Q: What does r2SCAN+rVV10 give for ε-MoO₃ (orbitals: Mo O)?
A: The Mo d-projected weight of the lowest unoccupied states in a free-standing layer is 70 %, the O s-orbital character of the CBM in the freestanding monolayer is 0.00 % and the relative O-p weight at the conduction band edge of the isolated layer is 29 %.